{"formula": "orthorhombic Pb2HfGeO8", "sg": "Cmm2", "xc": "PET-OMAD-S (machine-learned potential)", "volume [Å³ per atom]": 12.4}
{"formula": "hexagonal LuRbS2", "sg": "P6_3/mmc", "xc": "PBEsol", "remark": "without LO-TO splitting", "highest zone-center phonon [cm⁻¹]": 287}
{"formula": "orthorhombic Au2Si", "sg": "Cmcm", "xc": "PET-MAD-S 1.6 (machine-learned potential)", "formation energy [eV per atom]": 0.08}
{"formula": "trigonal Y3Sb2Te", "sg": "P-3m1", "xc": "SevenNet-0 (machine-learned potential)", "formation energy [eV per atom]": -1.28}